Computed values

According to r2SCAN ΔSCF on r2SCAN+rVV10 geometries, a surface Rh atom (bonded to 9 Rh, and to Si of the adsorbate; 0.1 Å above the adsorbate-free surface's top heavy atom) beside the adsorbed product of the step SiCl4 → SiCl3* + Cl* on adsorbate-free Rh (111) facet (surface concentration Γ = 1.01 nm⁻²) (remark: its lab check passed, but had no case like this; the product may have lower forms) has a Rh 3d5/2 BE (vs. EF, one-point calibration to experiment) of 307.20 eV, a Rh 3d5/2 BE shift from the substrate signal of -0.02 eV, an initial-state contribution to the substrate-referenced rhodium 3d5/2 binding-energy shift of -0.35 eV and a Rh 3d5/2 final-state shift vs. the substrate line of 0.33 eV.